Computed values

Crystal	Space group	System	Method	Remark	Result
AlCu2	P-3m1, trigonal	(11-20)-oriented surface, thickness t = 8.2 Å	MS-B86bl	doubtful	average DOS within approximately ±0.2 eV of the Fermi level 0.386 states/eV per atom
Rh4CoNi5	C2/m	(100) surface, 19.1 Å film	hybrid DFT (HSE06)	doubtful: it includes the strain energy of another functional's geometry	γ_surf 1.70 J m⁻²